Simulation summary

Ti2GeO6 (P-31m) by G₀W₀@r2SCAN (with r2SCAN's spin-orbit coupling added) → minimum vertical band gap from one-shot GW with spin-orbit coupling 3.56 eV, calculated energy of the minimum direct gap above Eg in G₀W₀ with SO coupling 0.70 eV
olivine-type Al2MgS4 by G₀W₀@r2SCAN → minimum vertical band gap from one-shot GW with spin-orbit coupling 4.85 eV, calculated energy of the minimum direct gap above Eg in G₀W₀ with SO coupling 0.01 eV
wolframite TaInO4 by G₀W₀@r2SCAN (with r2SCAN's spin-orbit coupling added) → minimum vertical band gap from one-shot GW with spin-orbit coupling 5.89 eV, calculated energy of the minimum direct gap above Eg in G₀W₀ with SO coupling 0.20 eV
cadmium beryllium telluride CdBe2Te3 (Fdd2) by G₀W₀@r2SCAN (with r2SCAN's spin-orbit coupling added) → minimum vertical band gap from one-shot GW with spin-orbit coupling 2.85 eV, calculated energy of the minimum direct gap above Eg in G₀W₀ with SO coupling 0.00 eV
strontium germanide SrGe2 (Pnma) by G₀W₀@r2SCAN (with r2SCAN's spin-orbit coupling added) → minimum vertical band gap from one-shot GW with spin-orbit coupling 1.18 eV, calculated energy of the minimum direct gap above Eg in G₀W₀ with SO coupling 0.24 eV
chalcopyrite GaLiTe2 (I-42d) by G₀W₀@r2SCAN (with r2SCAN's spin-orbit coupling added) → minimum vertical band gap from one-shot GW with spin-orbit coupling 2.74 eV, calculated energy of the minimum direct gap above Eg in G₀W₀ with SO coupling 0.04 eV
scandium indium sulfide ScInS3 (Cmc2_1) by G₀W₀@r2SCAN (with r2SCAN's spin-orbit coupling added) → minimum vertical band gap from one-shot GW with spin-orbit coupling 3.28 eV, calculated energy of the minimum direct gap above Eg in G₀W₀ with SO coupling 0.11 eV
In2Ag2SiSe6 (Cc) by G₀W₀@r2SCAN (with r2SCAN's spin-orbit coupling added) → minimum vertical band gap from one-shot GW with spin-orbit coupling 1.57 eV, calculated energy of the minimum direct gap above Eg in G₀W₀ with SO coupling 0.00 eV
AlScCO (P6_3mc) by G₀W₀@r2SCAN → minimum vertical band gap from one-shot GW with spin-orbit coupling 3.76 eV, calculated energy of the minimum direct gap above Eg in G₀W₀ with SO coupling 1.18 eV
Ga4SnO8 (C2/m) by G₀W₀@r2SCAN (with r2SCAN's spin-orbit coupling added) → minimum vertical band gap from one-shot GW with spin-orbit coupling 4.85 eV, calculated energy of the minimum direct gap above Eg in G₀W₀ with SO coupling 0.05 eV
ZnIn3AsSe4 (P1) by G₀W₀@r2SCAN (with r2SCAN's spin-orbit coupling added) → minimum vertical band gap from one-shot GW with spin-orbit coupling 1.80 eV, calculated energy of the minimum direct gap above Eg in G₀W₀ with SO coupling 0.00 eV
chalcopyrite BeGeAs2 by G₀W₀@r2SCAN (with r2SCAN's spin-orbit coupling added) → minimum vertical band gap from one-shot GW with spin-orbit coupling 1.82 eV, calculated energy of the minimum direct gap above Eg in G₀W₀ with SO coupling 0.39 eV
HgCdTeS (Pmc21) by G₀W₀@r2SCAN (with r2SCAN's spin-orbit coupling added) → minimum vertical band gap from one-shot GW with spin-orbit coupling 0.57 eV, calculated energy of the minimum direct gap above Eg in G₀W₀ with SO coupling 0.00 eV
PbAl2O4 (Ama2) by G₀W₀@r2SCAN (with r2SCAN's spin-orbit coupling added) → minimum vertical band gap from one-shot GW with spin-orbit coupling 6.07 eV, calculated energy of the minimum direct gap above Eg in G₀W₀ with SO coupling 0.00 eV
ordered Mg0.75Hg0.25Te (P-43m) by G₀W₀@r2SCAN (with r2SCAN's spin-orbit coupling added) → minimum vertical band gap from one-shot GW with spin-orbit coupling 2.24 eV, calculated energy of the minimum direct gap above Eg in G₀W₀ with SO coupling 0.00 eV
potassium bismuth selenide K3BiSe3 (P2_13) by G₀W₀@r2SCAN (with r2SCAN's spin-orbit coupling added) → minimum vertical band gap from one-shot GW with spin-orbit coupling 3.24 eV, calculated energy of the minimum direct gap above Eg in G₀W₀ with SO coupling 0.03 eV
Ag2HgGeTeS3 (P1) by G₀W₀@r2SCAN (with r2SCAN's spin-orbit coupling added) → minimum vertical band gap from one-shot GW with spin-orbit coupling 1.46 eV, calculated energy of the minimum direct gap above Eg in G₀W₀ with SO coupling 0.00 eV
N-phase NbNaO3 by G₀W₀@r2SCAN (with r2SCAN's spin-orbit coupling added) → minimum vertical band gap from one-shot GW with spin-orbit coupling 4.60 eV, calculated energy of the minimum direct gap above Eg in G₀W₀ with SO coupling 0.00 eV
intermetallic La3Ag3Bi4 (I-43d) by G₀W₀@r2SCAN (with r2SCAN's spin-orbit coupling added) → minimum vertical band gap from one-shot GW with spin-orbit coupling 0.72 eV, calculated energy of the minimum direct gap above Eg in G₀W₀ with SO coupling 0.19 eV
rhombohedral perovskite AlBiO3 by G₀W₀@r2SCAN (with r2SCAN's spin-orbit coupling added) → minimum vertical band gap from one-shot GW with spin-orbit coupling 3.98 eV, calculated energy of the minimum direct gap above Eg in G₀W₀ with SO coupling 0.06 eV
Ga2Si2O7 (P21/c) by G₀W₀@r2SCAN (with r2SCAN's spin-orbit coupling added) → minimum vertical band gap from one-shot GW with spin-orbit coupling 7.20 eV, calculated energy of the minimum direct gap above Eg in G₀W₀ with SO coupling 0.10 eV
barium vanadium oxide BaV2O6 (C222) by G₀W₀@r2SCAN (with r2SCAN's spin-orbit coupling added) → minimum vertical band gap from one-shot GW with spin-orbit coupling 5.16 eV, calculated energy of the minimum direct gap above Eg in G₀W₀ with SO coupling 0.06 eV
BaCaGa4O8 (Imm2) by G₀W₀@r2SCAN (with r2SCAN's spin-orbit coupling added) → minimum vertical band gap from one-shot GW with spin-orbit coupling 5.77 eV, calculated energy of the minimum direct gap above Eg in G₀W₀ with SO coupling 0.00 eV
ilmenite-type TiZnO3 by G₀W₀@r2SCAN (with r2SCAN's spin-orbit coupling added) → minimum vertical band gap from one-shot GW with spin-orbit coupling 5.09 eV, calculated energy of the minimum direct gap above Eg in G₀W₀ with SO coupling 0.02 eV
Rb3PSe4 (I-43m) by G₀W₀@r2SCAN (with r2SCAN's spin-orbit coupling added) → minimum vertical band gap from one-shot GW with spin-orbit coupling 3.70 eV, calculated energy of the minimum direct gap above Eg in G₀W₀ with SO coupling 0.00 eV
Ag2MgSiS4 (I-42m) by G₀W₀@r2SCAN (with r2SCAN's spin-orbit coupling added) → minimum vertical band gap from one-shot GW with spin-orbit coupling 3.01 eV, calculated energy of the minimum direct gap above Eg in G₀W₀ with SO coupling 0.03 eV
monoclinic GeP by G₀W₀@r2SCAN (with r2SCAN's spin-orbit coupling added) → minimum vertical band gap from one-shot GW with spin-orbit coupling 1.41 eV, calculated energy of the minimum direct gap above Eg in G₀W₀ with SO coupling 0.20 eV
Sr2ZnMoO6 (I4/m) by G₀W₀@r2SCAN (with r2SCAN's spin-orbit coupling added) → minimum vertical band gap from one-shot GW with spin-orbit coupling 4.13 eV, calculated energy of the minimum direct gap above Eg in G₀W₀ with SO coupling 0.15 eV
BeAg2SiS4 (I-4) by G₀W₀@r2SCAN (with r2SCAN's spin-orbit coupling added) → minimum vertical band gap from one-shot GW with spin-orbit coupling 3.70 eV, calculated energy of the minimum direct gap above Eg in G₀W₀ with SO coupling 0.14 eV
rubidium zinc scandium telluride RbZnScTe3 (Cmcm) by G₀W₀@r2SCAN (with r2SCAN's spin-orbit coupling added) → minimum vertical band gap from one-shot GW with spin-orbit coupling 2.06 eV, calculated energy of the minimum direct gap above Eg in G₀W₀ with SO coupling 0.00 eV
calcium zinc selenide CaZnSe2 (P-4m2) by G₀W₀@r2SCAN (with r2SCAN's spin-orbit coupling added) → minimum vertical band gap from one-shot GW with spin-orbit coupling 3.20 eV, calculated energy of the minimum direct gap above Eg in G₀W₀ with SO coupling 0.14 eV
K4(CO3)2·3H2O (C2/c) by G₀W₀@r2SCAN → minimum vertical band gap from one-shot GW with spin-orbit coupling 7.88 eV, calculated energy of the minimum direct gap above Eg in G₀W₀ with SO coupling 0.08 eV